Computed values

Ag2MnPd9 (P4/mmm), Co_Pd defect (site 1 of 4), sublattice concentration 1/18 by GGA-PBEsol → substitution energy 0.5 eV
InPPt4 (P4/mmm), neutral V_In defect, 24-atom simulation cell by r²SCAN → DOS near EF (about ±0.4 eV) 0.357 states/eV per atom
BCoCr(110) (Fmmm), 3.5 Å thick film by r²SCAN (remark: doubtful) → average nearest-neighbor distance ⟨dNN⟩ 1.990 Å, slab thickness between the outermost nuclei 2.960 Å, min. internuclear distance 1.842 Å
H6Li2O6Pt (P-3), isolated sheet, 1 ML by TASK → IP 4.8 eV
Cl2F2La2Se (R-3m) by HISS → computed direct band gap 4.109 eV, directional harmonic mean hole mass ⟨1/mh*⟩⁻¹ 0.889 mₑ
ordered W0.5Mo0.5S1.5Se0.5 (Cm), neutral V_Mo defect, 36-atom simulation cell by r²SCAN+D3(BJ) → computed widest DOS gap near the Fermi level EF 0.653 eV, computed E_gap (HOMO-LUMO) 0.000 eV
LaAu2ZnGa2 (P-3m1), (11-20) surface, 8.7 Å film by HSE → work function Φ 4.0 eV
Al2TiV(100) (I4/mmm), 7.7 Å thick film by r²SCAN+D3(BJ)-ATM → work function Φ 4.2 eV
Ca3LaZn8 (P3), neutral V_Zn defect (site 1 of 4), 36-atom simulation cell by r²SCAN → mean outward relaxation of the nearest neighbours around the defect 0.006 Å, maximum atomic displacement in the host lattice 0.090 Å
GaIn8Sn6 (R-3) by GGA-PBEsol → DOS near EF (about ±0.4 eV) 0.477 states/eV per atom
Ti7Sn4 (R-3m) by HSE → DOS near EF (about ±0.4 eV) 0.683 states/eV per atom
CrTa3W4(110) (P4/mmm), 4.5 Å thick film by HSE (remark: doubtful: it includes the strain energy of another functional's geometry) → specific surface energy 3.3 J m-2
HfZr2Cr2N5 (C2/m), neutral N vacancy (next to 2 Cr, 1 Hf and 3 Zr), 30-atom cell, from the pure elements by r²SCAN → formation energy 3.2 eV
Cd3Hg9S10Se2 (Pm) by PET-OMAD-S (machine-learned potential) → shear sound speed (polycrystalline) 1.420 km/s, θD^el 161.8 K
B19′ NiTi(001), 13.9 Å thick film by HSE12s → work function Φ 4.1 eV
BrMgSbSe2 (C2/m) by r²SCAN → average electron effective mass 0.34 mₑ
Ga2Ir2LaSr (P-3m1) by SevenNet-0 (machine-learned potential) → bulk modulus K 76 GPa
TaNb4CN4 (I4mm), neutral Nb vacancy (site 1 of 4), 50-atom cell by HSE (remark: doubtful: the average over energy may be far from the value at the Fermi level itself, and can even change the other way) → DOS near EF (about ±0.4 eV) 0.288 states/eV per atom
C5NTi3V3 (P4/mmm), neutral v_C defect (site 1 of 3), 48-atom cell, chemical potentials of the pure elements by MACE-MPA-0 (machine-learned potential) → formation energy 0.1 eV
Ti6NbMoC4 (R3m), neutral H interstitial, 24-atom cell by WC → DOS near EF (about ±0.4 eV) 0.741 states/eV per atom
MnNi3 (P63/mmc) by PBEsol+SOC → magnetic moment 1.2 μB/atom [experiment: MnNi3 (Cu3Au type, Pm-3m): saturation moment per atom 1.1 μB (0 K, ordered)]
As12Fe4Pr (Im-3), neutral V_As defect, 34-atom cell, chemical potentials of the pure elements by vdW-DF2 (remark: doubtful: it includes the strain energy of another functional's geometry) → formation energy 1.4 eV
Ba2SrAg (R3m) by PET-MAD-S 1.6 (machine-learned potential) → cell volume per atom 52 A^3/atom
AsBi2Zr6 (P31m), Hf_Zr defect (11-fold site), sublattice concentration 1/18 by DFT-LDA → DOS near EF (about ±0.4 eV) 0.853 states/eV per atom
BRh2Zn(110) (Cmcm), 8.4 Å thick film by HSE (remark: doubtful: it includes the strain energy of another functional's geometry) → specific surface energy 2.1 J m-2
B3LiN6Sr4 (Im-3m) by GGA-PBEsol → computed band gap 2.0 eV
CoGeNiZn(110) (F-43m), 8.1 Å thick film by GGA-PBEsol → work function Φ 4.9 eV
ordered Mg0.4Cd0.6S0.6Te0.4 (Cm), As_S defect (site 2 of 3), sublattice concentration 1/9 by r²SCAN → lattice parameter along the a axis 7.418 Å, lattice parameter b 4.283 Å, lattice parameter c 17.99 Å, mean distance between the dopant and its 4 nearest neighbours 2.575 Å, ΔV/V (per-atom volumes) 0.353 %
BaP2Rh2 (I4/mmm) by vdW-DF3-opt1 → DOS near EF (about ±0.4 eV) 0.678 states/eV per atom
AgPd4Sn (R3) by r²SCAN → shear sound speed (polycrystalline) 1.945 km/s, θD^el 259.0 K
Ti8Al2C3N3 (P-3m1), O substituting for N (site 2 of 2), 16.7% O by HSE → DOS near EF (about ±0.4 eV) 0.278 states/eV per atom
Ca2LaY(110) (P4mm), 7.9 Å thick film by HSE12s+SOC → DOS near EF (about ±0.2 eV) 1.040 states/eV per atom